baddeleyite (ZrO2), V_{O} defect, on O bonded to 3 Zr at 2.09 Å on average, magnetization 1 μB per cell at charge +1 and 0 μB per cell at charge 0, not the lowest-energy form at charge 0 by HISS (remark: such values missed their lab check) => vertical emission energy for radiative electron capture at charge state +1 0.42 eV, E_abs for electron photoemission to the conduction band from q = 0 (vertical) 2.36 eV
monoclinic HfO2, Ti_{i} defect, μ_tot(q = -1) = 1 μB, μ_tot(q = -2) = 0 μB by DFT (r2SCAN) (remark: one charge would lose its carrier to a band; the host also self-traps holes; such energies were too low in their lab check) => photon energy of vertical emission on hole capture at charge -2, if radiative 4.05 eV
quartz (SiO2) (space group P3_221), Pt_{i} defect, μ_tot(q = +2) = 0 μB, μ_tot(q = +1) = 1 μB by HISS (remark: a lower electronic state was found; such values missed their lab check) => vertical emission energy for radiative electron capture at charge state +2 4.39 eV, E_abs for electron photoemission to the conduction band from q = +1 (vertical) 7.89 eV, photon energy of vertical emission on hole capture at charge +1, if radiative 1.08 eV, E_opt (vertical), hole photoionization to the valence band from charge +2 4.59 eV
β-Si3N4 (space group P63/m), Bi on Si's site, net spin 1 μB at charge -2 and 0 μB at charge -3 by DD-r2SCAN (remark: it has rearranged away from the named sites; such values missed their lab check) => vertical emission energy for radiative electron capture at charge state -2 0.18 eV, E_abs for electron photoemission to the conduction band from q = -3 (vertical) 2.63 eV, photon energy of vertical emission on hole capture at charge -3, if radiative 4.32 eV, E_opt (vertical), hole photoionization to the valence band from charge -2 6.77 eV
4H-SiC (space group P6_3mc), (B_{Si}–V_{C}) defect complex, on the hexagonal site of C and the quasi-cubic site of Si, magnetic moment 0 μB at charge +1 and 1 μB at charge 0, metastable configuration at charge +1 by DD-r2SCAN (remark: such values missed their lab check) => vertical emission energy for radiative electron capture at charge state +1 0.83 eV, E_abs for electron photoemission to the conduction band from q = 0 (vertical) 1.82 eV, photon energy of vertical emission on hole capture at charge 0, if radiative 1.68 eV, E_opt (vertical), hole photoionization to the valence band from charge +1 2.67 eV
wurtzite GaN (space group P63mc), Sc on Ga's site next to a vacancy of Ga, net spin 1 μB at charge -2 and 0 μB at charge -3 by DD-r2SCAN (remark: such values missed their lab check) => vertical emission energy for radiative electron capture at charge state -2 0.55 eV, E_abs for electron photoemission to the conduction band from q = -3 (vertical) 1.84 eV, photon energy of vertical emission on hole capture at charge -3, if radiative 1.85 eV, E_opt (vertical), hole photoionization to the valence band from charge -2 3.14 eV
InGaZnO4 (space group P2/m), (Zn_{Ga}–H_{i}) defect complex, no cation disorder, net spin moment per supercell 1 μB in charge state +1 and 0 μB in charge state 0 by HISS (remark: such values missed their lab check) => vertical emission energy for radiative electron capture at charge state +1 2.03 eV, E_opt (vertical), hole photoionization to the valence band from charge +1 2.01 eV
diamond cubic Si (space group Fd-3m), S on Si's site next to Sn on Si's site, net spin 1 μB at charge +1 and 0 μB at charge 0 by HISS (remark: such values missed their lab check) => vertical emission energy for radiative electron capture at charge state +1 0.16 eV, E_abs for electron photoemission to the conduction band from q = 0 (vertical) 0.19 eV, photon energy of vertical emission on hole capture at charge 0, if radiative 1.22 eV, E_opt (vertical), hole photoionization to the valence band from charge +1 1.26 eV
monoclinic Ga2O3, Cr_{Ga} defect, on Ga bonded to 6 O at 2.00 Å on average, magnetization 1 μB per cell at charge +2 and 2 μB per cell at charge +1, not the lowest-energy form at charge +2 by HISS (remark: may be a broken-symmetry spin state; such values missed their lab check) => vertical emission energy for radiative electron capture at charge state +2 3.30 eV
zinc-blende Si0.5Ge0.5, N_{Si} defect, alloy with ordered site occupancy, spin-only moment 0 μ_B at charge state +1, 1 μ_B at charge state 0 by HISS (remark: such values missed their lab check) => vertical emission energy for radiative electron capture at charge state +1 0.52 eV, E_abs for electron photoemission to the conduction band from q = 0 (vertical) 0.60 eV, photon energy of vertical emission on hole capture at charge 0, if radiative 0.75 eV, E_opt (vertical), hole photoionization to the valence band from charge +1 0.84 eV
alpha-Al2O3 (space group R-3c), Se on O's site, net spin 0 μB at charge +4 and 1 μB at charge +3 by DD-r2SCAN (remark: it has rearranged away from the named sites; one charge is never the lowest (negative U); an unsure charge correction; such values missed their lab check) => vertical emission energy for radiative electron capture at charge state +4 3.74 eV, E_abs for electron photoemission to the conduction band from q = +3 (vertical) 8.19 eV, photon energy of vertical emission on hole capture at charge +3, if radiative 1.96 eV, E_opt (vertical), hole photoionization to the valence band from charge +4 6.41 eV
bixbyite In2O3 (space group Ia-3), Be_{In} defect, 6-fold O-coordinated In site, mean distance 2.19 Å, total magnetic moment 1 μB for q = 0 and 0 μB for q = -1 by hybrid DFT (HSE06) (remark: the same atoms are lower as another defect; the host also self-traps holes; such energies were too low in their lab check) => photon energy of vertical emission on hole capture at charge -1, if radiative 0.24 eV, E_opt (vertical), hole photoionization to the valence band from charge 0 2.29 eV